Compound; Case; Theory; Remark; Result
a-Si3N4 surface bearing 4.3 NH2 groups and 4.3 NH groups per nm²; "reaction N-H* + HfCl4 → N-HfCl3* + HCl at a full inhibitor layer of acetic acid (bound by AcOH + NH2* → C2H3O2* + NH3; 4.3 per nm²), less one molecule per cell,, 1.16 nm² supercell, gas pressure 10 Pa"; transition-state theory on r2SCAN+rVV10; "not checked against measurements; its edge-sharing tetrahedra may be unusually reactive; one patch of a glass that a learned potential made; the slab has a lower form; with estimated vibrations"; "Arrhenius activation energy for reaction from the adsorbed state (250 °C) 1.57 eV; log10(A / s⁻¹) for the reaction from the adsorbed state at 250 °C 13.1; log10(k/s⁻¹) from the adsorbed state at 250 °C -2.0; log10 of the backward rate constant (s⁻¹) at 250 °C 12.4; base-10 logarithm of the reactive sticking coefficient, 250 °C 0.0"
bare Ru(0001); "reaction HfCp(NMe2)3 → C11H22HfN3* + H* (by C-H scission; HfCp(NMe2)3 = (cyclopentadienyl)tris(dimethylamido)hafnium) at a full inhibitor layer of benzenethiol (bound by PhSH → C6H5* + S* + ½ H2; 1.9 per nm²), 1.57 nm² cell, gas at 10 Pa"; transition-state theory on r2SCAN+rVV10; "not checked against measurements; the inhibitors move aside, over an unknown barrier; with estimated vibrations"; "Arrhenius activation energy for reaction from the adsorbed state (250 °C) 1.92 eV; log10(A / s⁻¹) for the reaction from the adsorbed state at 250 °C 8.4; log10(k/s⁻¹) from the adsorbed state at 250 °C -10.2; base-10 logarithm of the reactive sticking coefficient, 250 °C -21.2"
amorphous Al2O3 with 7.2 OH per nm²; reaction O-H* + HBpin → O-B(pin)* + H2 (HBpin = pinacolborane), 1.11 nm² cell, gas at 10 Pa; transition-state theory on optB88-vdW//r2SCAN+rVV10; "r2SCAN+rVV10 missed its lab check on sticking probabilities; a higher saddle may lie on the way; includes a surface proton's move; one patch of a glass that a learned potential made; other bonds change too; the slab has a lower form"; "Arrhenius activation energy for reaction from the adsorbed state (250 °C) 0.73 eV; log10(k/s⁻¹) from the adsorbed state at 250 °C 5.6"
amorphous SiO2 with 4.1 OH/nm²; "reaction O-H* + MoO2Br2 → O-MoO2Br* + HBr at a full inhibitor layer of bis(dimethylamino)dimethylsilane (bound by SiMe2(NMe2)2 + H* → SiC4H12N* + C2H7N; 2.1 per nm²), 1.45 nm² supercell, gas pressure 10 Pa"; transition-state theory on rev-vdW-DF2//r2SCAN+rVV10; "not checked against measurements; an unconfirmed saddle; one patch of a glass that a learned potential made; the slab has a lower form; with estimated vibrations"; "Arrhenius activation energy for reaction from the adsorbed state (400 °C) 0.92 eV; log10(k/s⁻¹) from the adsorbed state at 400 °C 6.3; log10 of the backward rate constant (s⁻¹) at 400 °C 10.7; base-10 logarithm of the reactive sticking coefficient, 400 °C -6.7"
bare Cu(111); "reaction [C5H7O2]* + AlMe2(OiPr) → Me* + [C5H7O2]AlMe(OiPr)* (AlMe2(OiPr) = isopropoxodimethylaluminium) at a full inhibitor layer of acetylacetone (enol) (bound by Hacac → C5H7O2* + ½ H2; 2.7 per nm²), 1.48 nm² cell, gas at 10 Pa"; transition-state theory on optB88-vdW//r2SCAN+rVV10; "not checked against measurements; from a constrained structure, not a true saddle; with estimated vibrations"; "Arrhenius activation energy for reaction from the adsorbed state (250 °C) 0.11 eV; log10(k/s⁻¹) from the adsorbed state at 250 °C 12.0; base-10 logarithm of the reactive sticking coefficient, 250 °C 0.0"
clean (110) surface of tungsten; "reaction AlMe3 → AlMe2* + Me* (AlMe3 = trimethylaluminium) at a full inhibitor layer of butanethiol (bound by BuSH → C4H9* + S* + ½ H2; 2.7 per nm²), 1.48 nm² supercell, gas pressure 10 Pa"; transition-state theory on optB88-vdW//r2SCAN+rVV10; "not checked against measurements; from a constrained structure, not a true saddle; the inhibitors move aside, over an unknown barrier; the top may be a constrained point on the way into the layer; with estimated vibrations"; "Arrhenius activation energy for reaction from the adsorbed state (250 °C) 0.98 eV; log10(k/s⁻¹) from the adsorbed state at 250 °C 6.0; log10 of the backward rate constant (s⁻¹) at 250 °C 6.9; log10 of the one-way (forward) rate per site in s⁻¹ at 250 °C, with no reverse reaction 1.1"
amorphous HfO2 with 6.7 OH/nm²; "reaction CH3O3S* + H2O → MeSO3H + OH* at a full inhibitor layer of methanesulfonic acid (bound by MeSO3H + OH* → CH3SO3* + H2O; 4.2 per nm²), 1.19 nm² supercell, gas pressure 10 Pa"; transition-state theory on rev-vdW-DF2//r2SCAN+rVV10; "r2SCAN+rVV10 missed its lab check on layers' densities and losses; a higher saddle may lie on the way; an upper limit; one patch of a glass that a learned potential made"; "Arrhenius activation energy for reaction from the adsorbed state (250 °C) 2.40 eV; log10(k/s⁻¹) from the adsorbed state at 250 °C -10.0; base-10 logarithm of the reactive sticking coefficient, 250 °C -19.7"